reduced-density amorphous InGaZnO4 (ρ = 4.75 g cm⁻³), In atom (bonded to 5 O; 3.57 Å from the defect) at interstitial H (charge -1; as H on metal; nearest metals Ga at 1.7 Å, In at 2.0 Å, In at 2.4 Å, In at 3.2 Å and Ga at 3.4 Å) by HSE06 on r²SCAN geometries (remark: such values missed their lab check, which had only other elements; a learned potential made the glass; usually not the lowest form at this charge) → ¹¹⁵In quadrupolar coupling constant C_Q 147 MHz
fcc Cu (bottom) / fcc Rh (top) interface on (001) planes, lower crystal first, 10:9 ratio of surface cells, max. strain 0.4%, 18° between close-packed directions of adjacent crystals by r²SCAN (remark: an idealized interface) → interplanar spacing across the interface between the lower Cu and upper Rh crystals 2.09 Å, shortest Cu-Rh nearest-neighbor distance across the Rh-on-Cu interface 2.42 Å
reaction Al(Cp)* → Al* + (Cp)* on Al-terminated θ-CuAl2(001) precovered with 10.9 Al per nm², slab area 1.46 × 10⁻¹⁴ cm² per cell by RPBE//rev-vdW-DF2 (remark: the surface itself rearranges) → activation energy from the adsorbed reactant 0.78 eV
amorphous ternary oxide containing indium and gallium in a mole ratio of 1 to 1, O atom (bonded to 1 In and 2 Ga; 3.42 Å from the defect) at an O vacancy (charge 0; the missing O was bonded to 2 In and 1 Ga; nearest metals In at 1.8 Å, In at 2.3 Å, Ga at 3.0 Å, Ga at 3.1 Å and Ga at 3.3 Å) by LAK on r²SCAN geometries (remark: such values missed their lab check; a learned potential made the glass) → C_Q(¹⁷O) 4.09 MHz
gas-phase dissociative ionization e⁻ + GeMe2Br → GeMeBr⁺ + CH3 + 2 e⁻ by ωB97M-V//ωB97X-D3(BJ) (remark: not checked against measurements) → thermochemical onset at 0 K 10.34 eV
amorphous In-Ga-Zn-O (In:Ga:Zn = 5:1:3), O atom (of a hydroxyl; neighbours In at 2.18 Å (which has 6 O), In at 2.20 Å (5 O), Zn at 2.33 Å (5 O); H at 0.983 Å; 0.98 Å from the defect) at interstitial H (charge +1; as a hydroxyl; nearest metals In at 2.5 Å, In at 2.7 Å, Zn at 2.8 Å, In at 2.9 Å and In at 3.0 Å) by LAK ΔSCF on r²SCAN geometries (remark: a learned potential made the glass; without the cell's charged background, about 0.2 eV higher per unit of positive charge) → O 1s chemical shift in binding energy, referenced to the average of all O sites in the defect-free film 1.85 eV
TiO2 (rutile), (101) film at +3% biaxial strain, space group P1, the ideal rutile cell's axes by PBEsol on r²SCAN+rVV10 geometries (remark: not checked against measurements) → average Born effective charge of Ti along the a axis 5.59 e, mean Born effective charge Z*_bb of Ti 5.69 e, mean titanium Born dynamical charge along c 7.49 e, average Born effective charge of O along the a axis -2.80 e, mean Born effective charge Z*_bb of O -2.84 e, mean oxygen Born dynamical charge along c -3.75 e
gaseous AlF by PBE0-D3(BJ) → molecular dipole moment 1.47 D, orbital energy of the HOMO, ε_HOMO -7.19 eV, calculated HOMO-LUMO gap 5.79 eV, zero-point vibrational energy 4.7 kJ mol⁻¹, entropy S°(T) at T = 298 K 215 J/(mol K)
the reaction Ta(N(CH3)2)2(NH)* → Ta(HN(CH3)2)(N(CH3)2)N* on N-terminated ε-TaN(10-11) by RPBE//rev-vdW-DF2 (remark: this method puts whole depositions too far uphill) → energy change of the surface reaction, each species adsorbed on its own 0.63 eV
hexagonal La2O3 in P-3m1, Fe on La's site, in its lowest form at each charge by DD-r²SCAN (remark: not checked against measurements) → relaxation volume at charge +1, Fermi level at the top of the valence band -2.4 Å³, Ω_rel for q = +1 with E_F at the conduction-band minimum -1.9 Å³
gaseous CHI, name: iodomethylene by binary-encounter-Bethe (BEB) theory on Hartree-Fock orbitals with an ωB97M-V threshold (remark: not checked against measurements; a ground state's spin is unsure) → rate coefficient for ionization by electron impact (Maxwell–Boltzmann distribution, k_BT_e = 2 eV) 3.8e-16 m³/s, rate coefficient for ionization by electron impact (Maxwell–Boltzmann distribution, k_BT_e = 3 eV) 2.7e-15 m³/s, rate coefficient for ionization by electron impact (Maxwell–Boltzmann distribution, k_BT_e = 5 eV) 1.5e-14 m³/s, rate coefficient for ionization by electron impact (Maxwell–Boltzmann distribution, k_BT_e = 10 eV) 6.5e-14 m³/s
copper (Cu) in #225, diffusion of Cu-site Ni via Cu vacancies, path: the lowest for long-range travel by RPBE → migration barrier 1.00 eV
amorphous Ga2O3, Ga atom (neighbours O at 1.83, 1.85 and 1.93 Å; nearest metal Ga at 3.07 Å; 1.91 Å from the defect) with the most spin in its sphere at an O vacancy (charge +1; the missing O was bonded to 3 Ga; nearest metals Ga at 1.9 Å, Ga at 2.3 Å, Ga at 2.5 Å, Ga at 2.7 Å and Ga at 2.9 Å) by LAK on r²SCAN geometries (remark: a learned potential made the glass; the structure isn't a minimum in HSE06; this form is never the stable one in HSE06) → s-orbital spin population in the atom's PAW sphere 0.150 electrons, p-orbital spin population in the atom's PAW sphere 0.108 electrons, d spin density integrated over the atom's PAW sphere 0.001 electrons
GaAs(110) slab, initially bare, with Cl surface coverage of 11.8 atoms per square nanometre, periodic surface cell, 1.35 nm² in area by r²SCAN+rVV10 (remark: a rebuilt layer, which a real surface needn't reach) → mean Bader charge of lifted surface As bonded to 1 Cl from the added atoms, before modification -0.63 e, mean q_Bader(As) after modification, lifted surface As bonded to 1 added Cl atoms 0.38 e, d_avg of uncleaved arsenic–gallium back bonds before the surface is modified (surface As subsequently raised and coordinated by 1 added Cl) 2.417 Å, average length of the intact As–Ga back bonds after surface modification (lifted surface As bonded to 1 added Cl) 2.448 Å
α-cristobalite SiO2(101) surface with 4.9 single silanol groups per nm², O atom (in C6H18N3O3Sn; bonded to H and O; donating an H bond to O) of the adsorbed product of the step O-Sn(NMe2)3* + O3 → O-Sn(NMe2)2(NMeCH2-OOOH)* (earlier: Sn(NMe2)4 binds at O-H and loses NMe2 as HNMe2), coverage 0.61 × 10¹⁴ cm⁻² by r²SCAN ΔSCF on r²SCAN+rVV10 geometries (remark: its lab check passed, but had no case like this; the product may have lower forms) → initial-state contribution to the O 1s core-level shift relative to the substrate peak 1.58 eV
single Li atom on freestanding 1H-phase WSe2 monolayer with two Se vacancies on opposite faces at nearest sites, adsorption configuration, supercell of 79 atoms excluding the adatom by HSE06+rVV10 on r²SCAN+rVV10 geometries → E_HOMO − E_vac (atom side) -4.65 eV, ε_LUMO relative to E_vac on the atom's side -3.78 eV
gas-phase dissociative electron attachment e⁻ + Hf(CH2tBu)Cl3 → Hf(CH2tBu)Cl2 + Cl⁻ by PBE0-D3(BJ)//ωB97X-D3(BJ) (remark: not checked against measurements) → thermochemical onset at 0 K 1.82 eV
osmium (Os) in #194, Li substituting for Os at the I2 intrinsic stacking fault on (0001) by RPBE on r²SCAN geometries (remark: not checked against measurements; the reference site may not be converged) → segregation energy at the site closest to the fault plane (negative = bound) -0.397 eV
ruthenium (Ru) in #225, N interstitial at the (111) coherent twin boundary by PBEsol on r²SCAN geometries (remark: not checked against measurements) → E_seg at the most favorable fault site, negative for attraction to the fault 0.856 eV, segregation energy at the lowest-energy site near the fault (negative = bound) 0.047 eV
reaction Al(CH3)2* → Al(CH3)* + CH3* on Al/Ni-terminated NiAl(110) precovered with 6.4 CH per nm², slab area 0.94 × 10⁻¹⁴ cm² per cell by optB88-vdW//rev-vdW-DF2 (remark: the same calculation in rev-vdW-DF2 missed its lab check on clean surfaces' barriers; the layer rearranges into a lower form than its reference; the layer has a lower arrangement that the search missed) → reverse barrier referenced to the products adsorbed separately 0.11 eV
P21/c monoclinic phase of ZrO2 with Ti dopants occupying 6.25% of cation sites, ε_xx = ε_yy = -1% referred to the polar phase's (001) plane, this phase's own lowest-energy orientation, one SQS realization, Zr30Ti2O64 by r²SCAN (remark: not checked against measurements) → shortest pseudocubic lattice parameter 5.002 Å, b_pc (a_pc ≤ b_pc ≤ c_pc) 5.235 Å, largest pseudocubic lattice parameter 5.327 Å
hydrogen-passivated Si(100)-2×1 surface with a single H on every dimer atom, O atom (in C5H3F6O2; bonded to H and C; donating an H bond to O) of reacted hexafluoroacetylacetone (enol) (turned into C5H3F6O2 (with H from the slab, on Si)), coverage 0.85 × 10¹⁴ cm⁻² by r²SCAN ΔSCF on r²SCAN+rVV10 geometries (remark: its lab check passed, but had no case like this; other products may be lower) → O 1s core-electron binding energy (CEBE) from the adsorbate-free substrate's vacuum level on a scale anchored to one measured line 538.13 eV
H3PO4-assisted Si(OH)3-NH2 + H2O reaction (aqueous Si–N cleavage, silicon nitride cluster model), 3 extra explicit H2O, [etchant] = 1 M, associative pathway by DLPNO-CCSD(T)/CBS//B3LYP-D4 plus ωB97M-V/SMD solvation (remark: this method missed its lab check; ωB97M-V's Si-N barriers are far below those from measured etch rates) → overall free-energy barrier ΔG‡ (25 °C, largest climb from the reactants or any earlier minimum, even an off-pathway one) 52.8 kJ mol⁻¹, log10(k_Eyring/s⁻¹) per bond at 25 °C with 1 mol/L etchant 3.5
V adatom on a free-standing 1H-NbS2 monolayer containing a single top-layer S vacancy by r²SCAN+rVV10 on rev-vdW-DF2 geometries (remark: not checked against measurements; noisy, as this method makes the sheet falsely magnetic) → penetration barrier from above, relative to the landing site 1.77 eV, through-sheet diffusion barrier from below, starting at the landing site 2.05 eV
pentatitanium trisilicide (Ti5Si3) in #193, Co dopant on a Si site by r²SCAN (remark: not checked against measurements) → dissolution energy of Co with elemental bulk Co and Si as reference states 2.22 eV
nitrogen vacancy near the Si3N4/Si(001) interface, 2.1 Å into the amorphous Si3N4 from interface 1, total charge +2, reaction: H in the N vacancy → the vacancy + H on a nearby anion by r²SCAN + transition-state theory with a kT/h prefactor (remark: one path at one site in one model; the products have a lower arrangement; not checked against measurements) → log10 k_r (s⁻¹, ZPE-corrected, T = 125 °C) 5.8, log10 k_r (s⁻¹, ZPE-corrected, T = 400 °C) 8.9
reaction Zn(Me-amd)* → Zn* + Me-amd* on Ni(111), Me-amd: N,N'-dimethylacetamidinate by optB88-vdW//rev-vdW-DF2 (remark: the same calculation in rev-vdW-DF2 missed its lab check) → activation energy from the adsorbed reactant 0.23 eV
Ti(NH2)Cl adsorbed on TiN(100) exposing both N and Ti atoms by rev-vdW-DF2 (remark: this method missed its lab check) → ΔE_f [Ti(s), HCl(g), NH3(g), H2(g) reference] -2.88 eV
Si(001) with an overlayer of SiO2 (model 2), Si atom (bonded to 1 O at 1.62 Å, 1 H at 1.69 Å and 2 Si at 2.34 to 2.38 Å; bonded to the added H; 1.0 Å into the Si from the interface) at interstitial H (charge +1; 1.9 Å into the Si from the interface) in a stack by HSE06 ΔSCF (remark: atoms' shifts narrowly missed their lab check; one small model of the interface; the frozen core made Si's shifts 12% too large in test molecules) → defect-induced shift in the Si 2p binding energy of the same atom 1.49 eV
TiI + Cl⁺ dissociation channel of isolated TiClI⁺ by ωB97M-V//ωB97X-D3(BJ) (remark: not checked against measurements) → D(0 K) 9.91 eV
wurtzite GaN in P63mc, Na on Ga's site, net spin 3 μB at charge +1 and 2 μB at charge 0 by HSE06 (remark: the spin is unsure; such barriers missed their lab check, and real ones can be far lower) → hole capture barrier from Marcus theory (initial charge state 0) 0.00 eV
bare Mo(110) versus amorphous SiO2 with 4.1 OH per nm², initial uptake of tricarbonyl(cycloheptatriene)molybdenum after the inhibitor 3-hexyne (100 Pa; a full layer wherever it stays), precursor at 10 Pa by transition-state theory on rev-vdW-DF2//r²SCAN+rVV10 (no better than guessing on published processes) (remark: this method missed its lab check on sticking probabilities; first steps on ideal surfaces, not a film's selectivity; one patch of a glass that a learned potential made; the limits are for a further step that takes 1 s or no time; the slab has a lower form; this approach missed its lab check on selectivity; uptake on Mo(110) is rough; uptake on SiO2 may be too low) → lower bound on log10 of the ratio of uptake rates, Mo(110) to SiO2, at 150 °C -24.0, lower bound on log10 of the ratio of uptake rates, Mo(110) to SiO2, at 250 °C -20.0, lower bound on log10 of the ratio of uptake rates, Mo(110) to SiO2, at 350 °C -17.2, upper bound on log10 of the uptake-rate ratio, Mo(110) to SiO2, at 150 °C -22.2, upper bound on log10 of the uptake-rate ratio, Mo(110) to SiO2, at 250 °C -16.1, upper bound on log10 of the uptake-rate ratio, Mo(110) to SiO2, at 350 °C -11.9